Computed values

compound; symmetry; system; functional; remark; result; measured
IrCu₂; P-3m1, No. 164; -; PET-OMAD-S (machine-learned potential); without LO-TO splitting; top optical phonon 245 cm⁻¹; -
zirconium disulphide; Pca2₁, No. 29; -; DFT-PBEsol; -; mean electron mass 0.81 electron masses; -
AlBN₂; Pmma, No. 51; under 4.5 GPa pressure; GW (G0W0 from PBE); -; theoretical smallest direct gap 3.847 eV; -
ZrSnSe4; C2/m; -; rVV10; -; theoretical band gap 0.00 eV; -
Ge₂Sc₂Te₅; P-3m1, No. 164; biaxial ε∥ = -2.4%, (0001) plane; rVV10; -; lowest optical phonon at the zone centre (negative if imaginary) 34.66 cm⁻¹; -
MnRu₂CoGe₂; P3m1, No. 156; -; DFT-PBEsol; -; volume 12.8 Å³ per atom; -
RuWO5; Amm2; +1.5% biaxial strain in the (100) plane; DFT-PBEsol; -; "density of states at the Fermi level 0.226 states/eV per atom; mean in-plane stress, positive in tension 7.270 GPa"; -
titanium(IV) oxide; P6₂22, No. 180; -; DFT (LDA); -; theoretical band gap 3.36 eV; TiO2 (tetragonal): band gap = 3.05 eV